Simulation summary

With HSE06 hybrid DFT, we obtain for interstitial H near the interface of Al2O3 on Al0.25Ga0.75N(0001) (5.0 Å into the amorphous Al2O3 from interface 1, the Ga face, (0001), of Al0.25Ga0.75N against Al2O3, bonded to 1 O at charge +1, bonded to 2 Al at charge -1) (remark: one site in one model; its depth differs with its charge; this method missed its lab check) a transition level above valence band of Al0.25Ga0.75N (+1/-1) of 3.14 eV, a transition level below conduction band of Al0.25Ga0.75N (+1/-1) of 0.57 eV, a transition level above valence band of amorphous Al2O3 (+1/-1) of 3.76 eV and a transition level below conduction band of amorphous Al2O3 (+1/-1) of 1.67 eV. Calculations on an N vacancy near the Si3N4/Al0.25Ga0.75N interface, polar faces of Al0.25Ga0.75N (5.8 Å deep in Al0.25Ga0.75N from interface 2, the N-polar (000-1) face of Al0.25Ga0.75N in contact with Si3N4, coordinated by 2 Al and 2 Ga) with HISS (remark: one site in one model; the same calculation in HSE06 missed its lab check) yield a transition level above valence band of Al0.25Ga0.75N (+3/+2) of 1.28 eV, a transition level above valence band of Al0.25Ga0.75N (+2/+1) of 1.36 eV and a transition level above valence band of Al0.25Ga0.75N (+1/0) of 4.22 eV.